DFT results

Q: What does ωB97X-D3(BJ) give for the gas-phase reaction BBr2Cl + HCl → BBrCl2 + HBr?
A: The B-Br distance (reacting bond in the first reactant) is 1.90 Å, the B-Br Mayer bond order (reacting bond in the first reactant) is 1.36, the Hirshfeld charge on the B in the first reactant is 0.11 e, the H-Cl distance (reacting bond in the second reactant) is 1.28 Å and the H-Cl Mayer bond order (reacting bond in the second reactant) is 0.99.